[HSE06] Al2O3 in R-3c, Ca migration by the interstitial mechanism, corundum, charge +2: migration barrier (in all three dimensions) = 3.10 eV
[r²SCAN] Pb0.738Ti0.262O2 in P42/mnm, #136, random substitutional alloy: energy of formation = -1.54 eV/atom
[r²SCAN] Mo6W3NbTa2(1 0 0) surface in Immm, #71, outermost layer Mo6W3NbTa2, subsurface Mo6W3NbTa2: work function = 4.60 eV
[r²SCAN+rVV10 with HSE06 band edges] NiAs-type MgTe, Te(i), in the growth that favours it most: formation energy with Fermi level in mid gap = 2.76 eV
[HSE06] cubic BAs, C(As)–C(As) center: net spin moment (charge 0) = 0 μB, net spin moment (charge -2) = 0 μB
[r²SCAN] ordered Mg1.5Zn0.5In(1 0 0) surface in P4/mmm, #123, outermost layer half a plane of ZnIn2, subsurface 3 Mg: tensile surface stress averaged over directions = 0.8 N/m
[r²SCAN] LaMo2SbO9 in C2/c, (010) surface, ending in 2 Sb over 2 O, 2 O and 6 O: tensile surface stress averaged over directions = -0.1 N/m
[r²SCAN] perovskite-type Rh3ErB, neutral V(Er), Er-rich: defect formation energy = 6.63 eV
[r²SCAN with HSE06 band edges] Ti2Sr5N6 in C2/c, #15, Tm(Sr), site 8f at 0.16 0.38 0.72 (remark: further charges may be stable): emission width at 300 K (hole capture at charge 0) = 0.45 eV
[r²SCAN] GaInAg2S4(1 0 1) surface in I-4, #82, outermost layer S, subsurface In, from the bulk band edges: electron affinity = 4.86 eV
[HSE06] NaCdSb in Pnma, (100) surface, ending in Na over Cd, from the bulk band edges: electron affinity = 2.36 eV
[HSE06] NiCsI3(10-10) surface in P63/mmc, #194, outermost layer Cs, subsurface I, from the bulk band edges: electron affinity = 2.90 eV
[r²SCAN+rVV10] rock-salt SrTe(1 1 0) surface, outermost layer SrTe, subsurface SrTe: surface energy = 0.76 J/m2
[DD-RSH-CAM] AlLu3O6 in Cmc21, #36, H(i): transition level above valence band (+1/-1) = 4.59 eV, transition level below conduction band (+1/-1) = 2.65 eV
[r²SCAN+rVV10] SnIn2ZnAs4 in I-42m, #121, neutral V(Zn), Zn-rich: defect formation energy = 2.36 eV
[HSE06] Sn4MnTe5(1 0 0) surface in I4, #79, outermost layer Sn, subsurface Te, from the bulk band edges: electron affinity = 3.91 eV